At the r²SCAN level, Na2H2S (space group I4/mmm) shows a mean Na Bader volume of 9.6 Å3, a mean H Bader volume of 7.3 Å3 and a mean S Bader volume of 39.0 Å3. At the r2SCAN shifted to the HSE06 gap level, Tl2Ag2US4 (space group C2/m) shows a static refractive index n(0) of 2.64, an electronic contribution to the dielectric constant of 6.96, a refractive index at 589 nm of 2.90, an optical anisotropy Δn in the long-wavelength limit of 0.129, a 589 nm birefringence of 0.212 and a direct absorption edge (α = 1 μm⁻¹) of 2.15 eV. According to r2SCAN+rVV10 shifted to the HSE06 gap, Cs2RhBr4F2 (space group I4/mmm) has an ordinary refractive index at 589 nm of 2.24 and a RI at 589 nm (along c) of 1.81. At the r²SCAN level, PdAuGe2 (space group P21/m) shows a shortest Pd–Ge distance of 2.47 Å and a shortest Au–Ge distance of 2.58 Å. According to r²SCAN, NbWB2 (space group Pmc21) has a CIELAB lightness L* of 77, an a* value of 1, a CIELAB yellow-blue coordinate b* of 2 and a chroma C* of 2. At the r²SCAN level, Mg2Pd3In (space group P-3m1) shows a Pd 4d orbital occupancy per atom of 9.5, a band center ε_4d − E_F of occupied Pd states of -3.22 eV, an In 5s orbital occupancy per atom of 1.2, a band center ε_5s − E_F of occupied In states of -6.40 eV, an In 5p orbital occupancy per atom of 2.6 and a band center ε_5p − E_F of occupied In states of -3.28 eV. At the r²SCAN level, Ni2AgGa (space group P4/mmm) shows a PDOS(E_F) of nickel 3d orbitals per eV per atom of Ni of 0.32, a PDOS(E_F) of silver 4d orbitals per eV per atom of Ag of 0.034, a PDOS(E_F) of gallium 4s orbitals per eV per atom of Ga of 0.085 and a PDOS(E_F) of gallium 4p orbitals per eV per atom of Ga of 0.14. At the r²SCAN level, TiVMo6 (space group P4/mmm) shows a PDOS(E_F) of titanium 3d orbitals per eV per atom of Ti of 0.52, a PDOS(E_F) of vanadium 3d orbitals per eV per atom of V of 0.49 and a PDOS(E_F) of molybdenum 4d orbitals per eV per atom of Mo of 0.42. At the r2SCAN shifted to the HSE06 gap level, K2SrPbF8 (space group P2/m) shows a direct absorption edge (α = 1 μm⁻¹) of 4.13 eV, a calculated blueshift of the absorption onset from the bandgap of 0.36 eV, a direct absorption edge (α = 10 μm⁻¹) of 5.51 eV, an α at 589 nm (direct transitions only) of 0.00 per μm and an ideal solar conversion efficiency of a 0.5 micron thick PV cell without phonon-assisted absorption of 0.0 %. At the r2SCAN+rVV10 level, La3SiN (space group Pnma) shows an E_f of -0.99 eV per atom. According to r²SCAN, FeNi2Ir (space group I-4m2) has a shortest Fe–Ir distance of 2.55 Å, a shortest Fe–Ni distance of 2.55 Å and a distance between nearest nickel atoms of 2.55 Å. According to r²SCAN, MnFe2Ga3 (space group Cmmm) has a Mn 3d orbital occupancy per atom of 5.8, a band center ε_3d − E_F of occupied Mn states of -2.55 eV, a Fe 3d orbital occupancy per atom of 6.8, a band center ε_3d − E_F of occupied Fe states of -2.71 eV, a Ga 4s orbital occupancy per atom of 1.1 and a band center ε_4s − E_F of occupied Ga states of -7.53 eV. According to r²SCAN, VW2Mo (space group Fm-3m) has an average volume per atom of 15.1 Å³ per atom. According to r²SCAN, BaSrGa2 (space group P4/mmm) has a shortest Sr–Ga distance of 3.29 Å and a shortest Ba–Ga distance of 3.63 Å. At the r²SCAN level, Heusler Ni2MnSn (space group Fm-3m) shows an unscreened Drude plasma energy of 6.24 eV, a lowest plasmon energy ħω_pl of 14.55 eV, a solar absorptance α_s (opaque) of 44 %, a luminous transmittance of a 10 nm thick film of 38 % and an absorptive part ε_2 of the interband dielectric function averaged from 800 to 2500 nm of 11. At the r2SCAN+rVV10 level, CuTeSe3 (space group P-1) shows an elastic modulus c24 of 10.0 GPa, an elastic modulus c25 of -3.7 GPa, an elastic modulus c26 of -6.6 GPa, an elastic modulus c34 of -1.0 GPa, an elastic modulus c35 of 1.7 GPa and an elastic modulus c36 of -2.5 GPa. At the r²SCAN level, ZrRh3Ge2 (space group P63/mmc) shows an average volume per atom of 15.3 Å³ per atom. According to r²SCAN, Pd5In2Sb (space group I4/mmm) has an absorption cross section per particle volume (C_abs/V) for a small sphere immersed in water, 400 to 700 nm of 24 μm²/μm³ and an absorption cross section per particle volume (C_abs/V) for a small sphere immersed in water, 700 to 1350 nm of 5.2 μm²/μm³. At the r²SCAN level, MnPd2Pt5 (space group I4/mmm) shows a calculated band-gap energy of 0.00 eV. At the r²SCAN level, Sr5Ni2Zn5 (space group C2/m) shows a DOS at E_F of 0.69 per eV per atom. According to r²SCAN, BaSr4Ca3 (space group P4/mmm) has a ρ of 2.44 g/cm3. At the r²SCAN level, LaZr9O20 (space group P1) shows a conduction-band effective mass at 6° from [1−10] of 5.3 m_0, a conduction-band effective mass at 12° from [111] of 20 m_0 and a conduction-band effective mass at 5° from [11−1] of 33 m_0. According to r²SCAN, La2RhCu3Sb4 (space group P-4m2) has a R at λ = 450 nm of 48 %, a R at λ = 550 nm of 51 %, a R at λ = 633 nm of 54 % and a R at λ = 650 nm of 55 %. According to r²SCAN, Mg2Cu2Ga3 (space group C2/m) has a DOS at E_F of 0.24 per eV per atom. At the r2SCAN+U level, BaMn2V2O8 (space group R-3) shows a m_e* of 6.10 m_0. According to r²SCAN, BaLaMg4Pt2 (space group Amm2) has an absorption cross section per particle volume (C_abs/V) for a small sphere immersed in water, 400 to 700 nm of 22 μm²/μm³ and an absorption cross section per particle volume (C_abs/V) for a small sphere immersed in water, 700 to 1350 nm of 6.5 μm²/μm³. According to r2SCAN+rVV10 shifted to the HSE06 gap, BaAl2Cl8 (space group P2/c) has a direct absorption edge (α = 1 μm⁻¹) of 7.26 eV, a calculated blueshift of the absorption onset from the bandgap of 0.32 eV, a direct absorption edge (α = 10 μm⁻¹) of 7.54 eV, an α at 589 nm (direct transitions only) of 0.00 per μm and an ideal solar conversion efficiency of a 0.5 micron thick PV cell without phonon-assisted absorption of 0.0 %. At the r²SCAN level, MgCo4Ga5 (space group P4/mmm) shows a maximum ρλ over the transport axes of 75.4 ×10⁻¹⁶ Ω m². According to r2SCAN+rVV10, GdTmAg2Te4 (space group Cmm2) has a separation of the two highest valence bands in the VBM spin channel of 0.19 eV. At the r²SCAN level, ScPd3Zn2 (space group Cmmm) shows an elastic modulus c44 of 74.5 GPa, an elastic modulus c55 of 42.5 GPa and an elastic modulus c66 of 77.8 GPa. According to r2SCAN+rVV10 shifted to the HSE06 gap, K2Se (space group Pnma) has a static refractive index n(0) of 1.90, an electronic contribution to the dielectric constant of 3.60, a refractive index at 589 nm of 1.99, an optical anisotropy Δn in the long-wavelength limit of 0.017, a 589 nm birefringence of 0.021 and an Abbe number V_d of 11. According to r²SCAN, Ni9AlSi2 (space group P4/mmm) has an average volume per atom of 10.6 Å³ per atom.